{"compound": "galena (lead sulfide)", "space_group": "Fm-3m, No. 225", "method": "HSE06 with spin-orbit coupling", "E_g,dir − E_g (HSE06+SOC) [eV]": 0.00, "decrease in the HSE06 bandgap on including SOC [eV]": 0.51}
{"compound": "TiS₂ (titanium disulfide)", "space_group": "R-3m, No. 166", "method": "HSE06 with spin-orbit coupling", "E_g,dir − E_g (HSE06+SOC) [eV]": 0.50, "decrease in the HSE06 bandgap on including SOC [eV]": 0.04}
{"compound": "BeSnSb₂", "space_group": "I-42d, No. 122", "method": "HSE06 with spin-orbit coupling", "E_g,dir − E_g (HSE06+SOC) [eV]": 0.22, "decrease in the HSE06 bandgap on including SOC [eV]": 0.23}
{"compound": "BiInTe", "space_group": "Pnma, No. 62", "method": "HSE06 with spin-orbit coupling", "E_g,dir − E_g (HSE06+SOC) [eV]": 0.02, "decrease in the HSE06 bandgap on including SOC [eV]": 0.56}
{"compound": "SiAsS", "space_group": "P-1, No. 2", "method": "HSE06 with spin-orbit coupling", "E_g,dir − E_g (HSE06+SOC) [eV]": 0.59, "decrease in the HSE06 bandgap on including SOC [eV]": 0.00}
{"compound": "BaZnO₂ (barium zincate)", "space_group": "P3₁21, No. 152", "method": "HSE06 with spin-orbit coupling", "E_g,dir − E_g (HSE06+SOC) [eV]": 0.02, "decrease in the HSE06 bandgap on including SOC [eV]": 0.01}
{"compound": "Cu₂TiSe₃", "space_group": "C2/m, No. 12", "method": "HSE06 with spin-orbit coupling", "E_g,dir − E_g (HSE06+SOC) [eV]": 0.20, "decrease in the HSE06 bandgap on including SOC [eV]": 0.04}
{"compound": "AgBiTe₂ (silver bismuth telluride)", "space_group": "R-3m, No. 166", "method": "HSE06 with spin-orbit coupling", "E_g,dir − E_g (HSE06+SOC) [eV]": 0.37, "decrease in the HSE06 bandgap on including SOC [eV]": 0.15}
{"compound": "monoclinic Cu₂SiS₃", "method": "HSE06 with spin-orbit coupling", "E_g,dir − E_g (HSE06+SOC) [eV]": 0.00, "decrease in the HSE06 bandgap on including SOC [eV]": 0.01}
{"compound": "Bi₃SbS₆", "space_group": "P2₁/m, No. 11", "method": "HSE06 with spin-orbit coupling", "E_g,dir − E_g (HSE06+SOC) [eV]": 0.08, "decrease in the HSE06 bandgap on including SOC [eV]": 0.33}
{"compound": "Ag₃Sn₂Ge₃P₆", "space_group": "I-43m, No. 217", "method": "HSE06 with spin-orbit coupling", "E_g,dir − E_g (HSE06+SOC) [eV]": 0.04, "decrease in the HSE06 bandgap on including SOC [eV]": 0.01}
{"compound": "Cd4Te2SeS", "space_group": "I-4", "method": "HSE06 with spin-orbit coupling", "E_g,dir − E_g (HSE06+SOC) [eV]": 0.00, "decrease in the HSE06 bandgap on including SOC [eV]": 0.18}
{"compound": "Tl₅Nb₂S₄Cl₉", "space_group": "Immm, No. 71", "method": "HSE06 with spin-orbit coupling", "E_g,dir − E_g (HSE06+SOC) [eV]": 0.00, "decrease in the HSE06 bandgap on including SOC [eV]": 0.02}
{"compound": "Ba₂Lu(BO₃)₂Cl", "space_group": "P2₁/m, No. 11", "method": "HSE06 with spin-orbit coupling", "E_g,dir − E_g (HSE06+SOC) [eV]": 0.11, "decrease in the HSE06 bandgap on including SOC [eV]": 0.00}
{"compound": "GaAl₄Sb₅", "space_group": "R3m, No. 160", "method": "HSE06 with spin-orbit coupling", "E_g,dir − E_g (HSE06+SOC) [eV]": 0.00, "decrease in the HSE06 bandgap on including SOC [eV]": 0.23}
{"compound": "Li₂Se₂ (lithium diselenide)", "space_group": "P-1, No. 2", "method": "HSE06 with spin-orbit coupling", "E_g,dir − E_g (HSE06+SOC) [eV]": 0.18, "decrease in the HSE06 bandgap on including SOC [eV]": 0.02}